Calculated properties

r2SCAN+rVV10 predicts that ordered SrTe0.2Se0.8 (I4/m) has a √⟨u²⟩ per Cartesian component for Sr at 298 K of 0.101 Å, a √⟨u²⟩ per Cartesian component for Te at 298 K of 0.096 Å and a √⟨u²⟩ per Cartesian component for Se at 298 K of 0.099 Å.
r2SCAN+rVV10 gives Pr2BC (C2/m) a √⟨u²⟩ per Cartesian component for Pr at 298 K of 0.091 Å, a √⟨u²⟩ per Cartesian component for B at 298 K of 0.097 Å and a √⟨u²⟩ per Cartesian component for C at 298 K of 0.095 Å.
DFT-r2SCAN predicts that Cr3ScMg2S8 (R-3m) has a √⟨u²⟩ per Cartesian component for Mg at 298 K of 0.095 Å, a √⟨u²⟩ per Cartesian component for Sc at 298 K of 0.095 Å, a √⟨u²⟩ per Cartesian component for Cr at 298 K of 0.079 Å and a √⟨u²⟩ per Cartesian component for S at 298 K of 0.086 Å.
r2SCAN+U gives MgTiWP3O12 (Cc) a √⟨u²⟩ per Cartesian component for Mg at 298 K of 0.097 Å, a √⟨u²⟩ per Cartesian component for Ti at 298 K of 0.072 Å, a √⟨u²⟩ per Cartesian component for W at 298 K of 0.063 Å, a √⟨u²⟩ per Cartesian component for P at 298 K of 0.069 Å and a √⟨u²⟩ per Cartesian component for O at 298 K of 0.099 Å.
DFT-r2SCAN gives alpha-Dy2S3 a √⟨u²⟩ per Cartesian component for Dy at 298 K of 0.081 Å and a √⟨u²⟩ per Cartesian component for S at 298 K of 0.082 Å.
DFT-r2SCAN gives ZnMg5O6 (C2/m) a √⟨u²⟩ per Cartesian component for Mg at 298 K of 0.064 Å, a √⟨u²⟩ per Cartesian component for Zn at 298 K of 0.067 Å and a √⟨u²⟩ per Cartesian component for O at 298 K of 0.064 Å.
r2SCAN+rVV10 gives AgTl2I3 (R-3) a √⟨u²⟩ per Cartesian component for Tl at 298 K of 0.192 Å, a √⟨u²⟩ per Cartesian component for Ag at 298 K of 0.208 Å and a √⟨u²⟩ per Cartesian component for I at 298 K of 0.159 Å.
r2SCAN+rVV10 predicts that CuPt-ordered InAs0.5P0.5 has a √⟨u²⟩ per Cartesian component for In at 298 K of 0.108 Å, a √⟨u²⟩ per Cartesian component for As at 298 K of 0.102 Å and a √⟨u²⟩ per Cartesian component for P at 298 K of 0.098 Å.
r2SCAN+U gives SnFe2MgO6 (R3) a √⟨u²⟩ per Cartesian component for Mg at 298 K of 0.071 Å, a √⟨u²⟩ per Cartesian component for Fe at 298 K of 0.063 Å, a √⟨u²⟩ per Cartesian component for Sn at 298 K of 0.057 Å and a √⟨u²⟩ per Cartesian component for O at 298 K of 0.070 Å.
r2SCAN+rVV10 gives BaAs2P (C2/m) a √⟨u²⟩ per Cartesian component for Ba at 298 K of 0.110 Å, a √⟨u²⟩ per Cartesian component for As at 298 K of 0.108 Å and a √⟨u²⟩ per Cartesian component for P at 298 K of 0.101 Å.
DFT-r2SCAN predicts that InPt2Zr2Sb (I-42d) has a √⟨u²⟩ per Cartesian component for Zr at 298 K of 0.064 Å, a √⟨u²⟩ per Cartesian component for Pt at 298 K of 0.066 Å, a √⟨u²⟩ per Cartesian component for In at 298 K of 0.070 Å and a √⟨u²⟩ per Cartesian component for Sb at 298 K of 0.067 Å.
DFT-r2SCAN gives CuLaO3 (R-3c) a √⟨u²⟩ per Cartesian component for La at 298 K of 0.072 Å, a √⟨u²⟩ per Cartesian component for Cu at 298 K of 0.056 Å and a √⟨u²⟩ per Cartesian component for O at 298 K of 0.090 Å.
DFT-r2SCAN predicts that V4Zr9S (Cmcm) has a √⟨u²⟩ per Cartesian component for Zr at 298 K of 0.097 Å, a √⟨u²⟩ per Cartesian component for V at 298 K of 0.092 Å and a √⟨u²⟩ per Cartesian component for S at 298 K of 0.092 Å.
DFT-r2SCAN gives ZnPt3O6 (Cmmm) a √⟨u²⟩ per Cartesian component for Zn at 298 K of 0.091 Å, a √⟨u²⟩ per Cartesian component for Pt at 298 K of 0.051 Å and a √⟨u²⟩ per Cartesian component for O at 298 K of 0.068 Å.
r2SCAN+rVV10 predicts that ScY2K3S6 (C2/m) has a √⟨u²⟩ per Cartesian component for K at 298 K of 0.118 Å, a √⟨u²⟩ per Cartesian component for Y at 298 K of 0.085 Å, a √⟨u²⟩ per Cartesian component for Sc at 298 K of 0.088 Å and a √⟨u²⟩ per Cartesian component for S at 298 K of 0.090 Å.
DFT-r2SCAN gives Al2CuSi2O7F2 (Pnma) a √⟨u²⟩ per Cartesian component for Cu at 298 K of 0.072 Å, a √⟨u²⟩ per Cartesian component for Al at 298 K of 0.059 Å, a √⟨u²⟩ per Cartesian component for Si at 298 K of 0.055 Å, a √⟨u²⟩ per Cartesian component for O at 298 K of 0.070 Å and a √⟨u²⟩ per Cartesian component for F at 298 K of 0.082 Å.
DFT-r2SCAN predicts that PdMgF6 (R-3) has a √⟨u²⟩ per Cartesian component for Mg at 298 K of 0.090 Å, a √⟨u²⟩ per Cartesian component for Pd at 298 K of 0.077 Å and a √⟨u²⟩ per Cartesian component for F at 298 K of 0.109 Å.
DFT-r2SCAN predicts that TaCuBa2O6 (Fm-3m) has a √⟨u²⟩ per Cartesian component for Ba at 298 K of 0.070 Å, a √⟨u²⟩ per Cartesian component for Cu at 298 K of 0.060 Å, a √⟨u²⟩ per Cartesian component for Ta at 298 K of 0.054 Å and a √⟨u²⟩ per Cartesian component for O at 298 K of 0.078 Å.
r2SCAN+rVV10 gives NpLa3K4Se8 (R-3m) a √⟨u²⟩ per Cartesian component for K at 298 K of 0.131 Å, a √⟨u²⟩ per Cartesian component for La at 298 K of 0.096 Å, a √⟨u²⟩ per Cartesian component for Np at 298 K of 0.095 Å and a √⟨u²⟩ per Cartesian component for Se at 298 K of 0.103 Å.
r2SCAN+rVV10 gives matlockite-type CaHBr a √⟨u²⟩ per Cartesian component for Ca at 298 K of 0.106 Å, a √⟨u²⟩ per Cartesian component for H at 298 K of 0.154 Å and a √⟨u²⟩ per Cartesian component for Br at 298 K of 0.112 Å.
DFT-r2SCAN predicts that YC2 (C2/m) has a √⟨u²⟩ per Cartesian component for Y at 298 K of 0.070 Å and a √⟨u²⟩ per Cartesian component for C at 298 K of 0.080 Å.
r2SCAN+rVV10 gives TlCl2 (I41/a) a √⟨u²⟩ per Cartesian component for Tl at 298 K of 0.200 Å and a √⟨u²⟩ per Cartesian component for Cl at 298 K of 0.225 Å.
DFT-r2SCAN predicts that Ta6Sr3Si4O26 (P-62m) has a √⟨u²⟩ per Cartesian component for Sr at 298 K of 0.125 Å, a √⟨u²⟩ per Cartesian component for Ta at 298 K of 0.065 Å, a √⟨u²⟩ per Cartesian component for Si at 298 K of 0.065 Å and a √⟨u²⟩ per Cartesian component for O at 298 K of 0.102 Å.
r2SCAN+rVV10 gives YB (Cmcm) a √⟨u²⟩ per Cartesian component for Y at 298 K of 0.079 Å and a √⟨u²⟩ per Cartesian component for B at 298 K of 0.081 Å.
r2SCAN+U predicts that BaCoSe2O6 (Pnma) has a √⟨u²⟩ per Cartesian component for Ba at 298 K of 0.107 Å, a √⟨u²⟩ per Cartesian component for Co at 298 K of 0.087 Å, a √⟨u²⟩ per Cartesian component for Se at 298 K of 0.088 Å and a √⟨u²⟩ per Cartesian component for O at 298 K of 0.117 Å.
DFT-r2SCAN gives vlodavetsite (Ca2Al(SO4)2ClF2·4H2O) a √⟨u²⟩ per Cartesian component for Ca at 298 K of 0.098 Å, a √⟨u²⟩ per Cartesian component for Al at 298 K of 0.101 Å, a √⟨u²⟩ per Cartesian component for H at 298 K of 0.179 Å, a √⟨u²⟩ per Cartesian component for S at 298 K of 0.095 Å, a √⟨u²⟩ per Cartesian component for Cl at 298 K of 0.155 Å and a √⟨u²⟩ per Cartesian component for O at 298 K of 0.127 Å.
DFT-r2SCAN predicts that Al2AuCuO4 (P-6m2) has a √⟨u²⟩ per Cartesian component for Cu at 298 K of 0.089 Å, a √⟨u²⟩ per Cartesian component for Au at 298 K of 0.064 Å, a √⟨u²⟩ per Cartesian component for Al at 298 K of 0.059 Å and a √⟨u²⟩ per Cartesian component for O at 298 K of 0.064 Å.
r2SCAN+rVV10 gives CaTl2O2 (R-3m) a √⟨u²⟩ per Cartesian component for Tl at 298 K of 0.109 Å, a √⟨u²⟩ per Cartesian component for Ca at 298 K of 0.086 Å and a √⟨u²⟩ per Cartesian component for O at 298 K of 0.098 Å.
DFT-r2SCAN predicts that BiCa2H (P4/nmm) has a √⟨u²⟩ per Cartesian component for Ca at 298 K of 0.107 Å, a √⟨u²⟩ per Cartesian component for Bi at 298 K of 0.096 Å and a √⟨u²⟩ per Cartesian component for H at 298 K of 0.162 Å.
DFT-r2SCAN gives In8PtO8 (Fm-3m) a √⟨u²⟩ per Cartesian component for Pt at 298 K of 0.063 Å, a √⟨u²⟩ per Cartesian component for In at 298 K of 0.076 Å and a √⟨u²⟩ per Cartesian component for O at 298 K of 0.083 Å.
DFT-r2SCAN predicts that GaInO3 (R-3) has a √⟨u²⟩ per Cartesian component for In at 298 K of 0.064 Å, a √⟨u²⟩ per Cartesian component for Ga at 298 K of 0.063 Å and a √⟨u²⟩ per Cartesian component for O at 298 K of 0.071 Å.
DFT-r2SCAN gives NbAlBa2O6 (Fm-3m) a √⟨u²⟩ per Cartesian component for Ba at 298 K of 0.066 Å, a √⟨u²⟩ per Cartesian component for Al at 298 K of 0.065 Å, a √⟨u²⟩ per Cartesian component for Nb at 298 K of 0.052 Å and a √⟨u²⟩ per Cartesian component for O at 298 K of 0.071 Å.